{"formula": "CaZrHf2O7", "sg": "C2, monoclinic", "case": "(001) in-plane biaxial strain of +2%, no out-of-plane cell relaxation", "xc": "DFT (LDA)", "calculated smallest direct gap [eV]": 4.443}
{"formula": "Cs2ZrF6", "sg": "P-3m1, trigonal", "xc": "DFT (r2SCAN)", "static k value": 7.5}
{"formula": "K2AgAs", "sg": "Cmcm, orthorhombic", "xc": "hybrid DFT (HSE06)", "calculated energy band gap [eV]": 1.73}
{"formula": "Rb2SnH6", "sg": "P-3m1, trigonal", "xc": "r2SCAN+SOC", "electron effective mass m* [mₑ]": 0.40}
{"formula": "CaAuAs", "sg": "P6_3mc, hexagonal", "xc": "DFT (LDA)", "remark": "without LO-TO splitting", "highest Γ-point phonon frequency [cm⁻¹]": 232}
{"formula": "ZrPd2Au", "sg": "I4/mmm, tetragonal", "xc": "EAM (force field)", "C44 [GPa]": 48.11, "Poisson's ratio ν_H in the Hill approximation": 0.425, "longitudinal acoustic velocity (polycrystalline average) [km/s]": 4.010, "shear sound speed (polycrystalline) [km/s]": 1.446, "Debye temperature derived from elastic moduli [K]": 187.4}
{"formula": "InN", "sg": "F-43m", "case": "-4.5% biaxial strain in the (110) plane", "xc": "mBJ", "calculated smallest direct gap [eV]": 0.555, "lab value": "unstrained InN (zincblende, F-43m): band gap = 0.61 eV (direct)"}
{"formula": "InGaO3", "sg": "R3c, rhombohedral", "case": "biaxially strained by -0.75% in the (0001) plane", "xc": "DFT (r2SCAN)", "softest optical mode frequency at q = 0 (negative if unstable) [cm⁻¹]": 140.7, "average lattice thermal conductivity at room temperature [W/m·K]": 11.88, "lattice thermal conductivity perpendicular to the c axis at room temperature [W/m·K]": 11.66, "lattice thermal conductivity κ_L along c at room temperature [W/m·K]": 12.30, "average lattice thermal conductivity of the isotopically pure crystal at room temperature [W/m·K]": 11.91}
{"formula": "Ba2Te2SeS", "sg": "P1, triclinic", "xc": "DFT (PBEsol)", "Debye temperature derived from elastic moduli [K]": 128.7}
{"formula": "Ba2LuFeO6", "sg": "Fm-3m, cubic", "xc": "DFT (PBEsol)", "remark": "not the ground state", "atomic volume [Å³/atom]": 13.1}
{"formula": "BeZn3STe3", "sg": "R3m", "xc": "r2SCAN+D3(BJ)-ATM", "static k value": 9.8}
{"formula": "HgZn3SeS3", "sg": "Pmm2, orthorhombic", "xc": "DFT (r2SCAN)", "atomic volume [Å³/atom]": 21.8}